Calculated properties

Within a learned potential, Reuss's bound at 300 K, on a structure that the potential relaxed and DFT didn't, Al9 Os3 Y2 [No. 63] is found to have a MLIP-predicted bulk modulus (Reuss average) at 300 K of 127.1 GPa.
Within PET-OMAD, Reuss's bound at 300 K (on a structure that the potential relaxed and DFT didn't), Al1 Mo1 Zr2 [No. 225] is found to have a MLIP-predicted bulk modulus (Reuss average) at 300 K of 125 GPa.
Al1 Ca1 La1 O4 [No. 107] was studied in PET-OMat, Reuss's bound at 300 K (on a structure that the potential relaxed and DFT didn't), where its MLIP-predicted bulk modulus (Reuss average) at 300 K equals 152 GPa.
Within a learned potential, Reuss's bound at 300 K, on a structure that the potential relaxed and DFT didn't, tetraindium tritelluride [No. 220] is found to have a MLIP-predicted bulk modulus (Reuss average) at 300 K of 35.3 GPa.
SrPd5P3 [Cmcm] was studied in a learned potential, Reuss's bound at 300 K, on a structure that the potential relaxed and DFT didn't, where its MLIP-predicted bulk modulus (Reuss average) at 300 K equals 132 GPa.
Within a learned potential, Reuss's bound at 300 K, on a structure that the potential relaxed and DFT didn't, C6 Lu1 Nd2 [No. 139] is found to have a MLIP-predicted bulk modulus (Reuss average) at 300 K of 104.9 GPa.
B1 C1 Ir1 Lu1 [No. 129] was studied in a learned potential, Reuss's bound at 300 K, on a structure that the potential relaxed and DFT didn't, where its MLIP-predicted bulk modulus (Reuss average) at 300 K equals 200.5 GPa.
Tm3Ga2Ge3 [Cmcm] was studied in a learned potential, Reuss's bound at 300 K, on a structure that the potential relaxed and DFT didn't, where its MLIP-predicted bulk modulus (Reuss average) at 300 K equals 81.1 GPa.
Within a learned potential, Reuss's bound at 300 K, on a structure that the potential relaxed and DFT didn't, Au4Al [P213] is found to have a MLIP-predicted bulk modulus (Reuss average) at 300 K of 156.4 GPa.
Al3 Ge4 La2 [No. 64] was studied in a learned potential, Reuss's bound at 300 K, on a structure that the potential relaxed and DFT didn't, where its MLIP-predicted bulk modulus (Reuss average) at 300 K equals 73.2 GPa.
Within a learned potential, Reuss's bound at 300 K, on a structure that the potential relaxed and DFT didn't, foordite tin niobate is found to have a MLIP-predicted bulk modulus (Reuss average) at 300 K of 106.9 GPa.
Within a learned potential, Reuss's bound at 300 K, on a structure that the potential relaxed and DFT didn't, LaTc2Si2 [I4/mmm] is found to have a MLIP-predicted bulk modulus (Reuss average) at 300 K of 133.4 GPa.